DFT results

vdW-DF-C09 run on MgPb₃O₄ (I4mm, No. 107), atomically thin sheet, 2 layers finished: electron affinity = 1.90 eV
DFT-PBEsol run on Si₂GeSn(112̄0) surface (R3m, No. 160), 6.1 Å film, hydrogen-capped finished: electron affinity = 3.39 eV
PBE+D3 run on Al4P3As (R3m), (11-20) surface, 9.8 Å film finished: electron affinity = 4.61 eV
SCAN run on NaCl-type magnesium selenide(001) surface, 8.2 Å film finished: electron affinity = 3.16 eV
PBE+D3(BJ) run on ZrSnSSe₃ (Cm, No. 8), atomically thin sheet, 1 layer finished: electron affinity = 5.19 eV
DFT (LDA) run on Ga₂NP(112̄0) surface (P3m1, No. 156), 5.3 Å film finished: electron affinity = 4.74 eV
revTPSS run on Pb₂SeTe(112̄0) surface (R3̄m, No. 166), 8.9 Å film finished: electron affinity = 3.74 eV
DFT (LDA) run on Cd₄IBr₅Cl₂, atomically thin sheet (remark: doubtful) finished: electron affinity = 3.87 eV
hybrid DFT (HSE06) run on diamond cubic Si (Fd-3m), (110) surface, 9.6 Å film, hydrogen-capped finished: electron affinity = 3.41 eV
r2SCAN+D3(BJ)-ATM run on cubic scandium(III) nitride(001) surface, 11.3 Å film finished: electron affinity = 3.29 eV
PBE0@PBE run on rock-salt PbSe (Fm-3m), (001) surface, 15.4 Å film finished: electron affinity = 3.33 eV; vs experimental value: PbSe (Fm-3m): electron affinity = 4.2 eV
HSE06@PBE run on alpha-germanium(II) telluride(112̄0) surface (R3m, No. 160), 8.3 Å film finished: electron affinity = 3.81 eV; vs experimental value: GeTe (R3m): electron affinity = 4.2 eV (2e+20 carriers per cm³, from Al-Al2O3-GeTe junction, tunnelling)